Calculated properties

With r2SCAN+rVV10, we obtain for sulvanite NbCu$_{3}$Te$_{4}$ (T = 300 K) a frequency ω at which the normalized cumulative κ$_{L}$ reaches 50% of 35 cm^-1 and a frequency ω at which the normalized cumulative κ$_{L}$ reaches 90% of 63 cm^-1.

With r2SCAN+rVV10, we obtain for Cr$_{4}$SrSe$_{8}$ (R$\bar{3}$m) (T = 300 K) a frequency ω at which the normalized cumulative κ$_{L}$ reaches 50% of 41 cm^-1 and a frequency ω at which the normalized cumulative κ$_{L}$ reaches 90% of 91 cm^-1.

With r2SCAN+rVV10, we obtain for WOBr4 (I4) (at 600 K) a frequency ω at which the normalized cumulative κ$_{L}$ reaches 50% of 63 cm^-1 and a frequency ω at which the normalized cumulative κ$_{L}$ reaches 90% of 831 cm^-1.

With r2SCAN+rVV10, we obtain for MnAsS4 (C2/m) (at 300 K) a frequency ω at which the normalized cumulative κ$_{L}$ reaches 50% of 72 cm^-1 and a frequency ω at which the normalized cumulative κ$_{L}$ reaches 90% of 158 cm^-1.

With r²SCAN, we obtain for magnesium indate (Imma) (T = 300 K) a frequency ω at which the normalized cumulative κ$_{L}$ reaches 50% of 59 cm^-1 and a frequency ω at which the normalized cumulative κ$_{L}$ reaches 90% of 156 cm^-1.

With r²SCAN, we obtain for BaSnB$_{2}$O$_{6}$ (R$\bar{3}$) (T = 300 K) a frequency ω at which the normalized cumulative κ$_{L}$ reaches 50% of 52 cm^-1 and a frequency ω at which the normalized cumulative κ$_{L}$ reaches 90% of 173 cm^-1.

Calculations on AlScCu$_{2}$O$_{4}$ (P$\bar{3}$m1) (T = 600 K) with r²SCAN yield a frequency ω at which the normalized cumulative κ$_{L}$ reaches 50% of 116 cm^-1 and a frequency ω at which the normalized cumulative κ$_{L}$ reaches 90% of 337 cm^-1.

Calculations on BaIn2(P2O7)2 (C2/c) (at 600 K) with r²SCAN yield a frequency ω at which the normalized cumulative κ$_{L}$ reaches 50% of 56 cm^-1 and a frequency ω at which the normalized cumulative κ$_{L}$ reaches 90% of 291 cm^-1.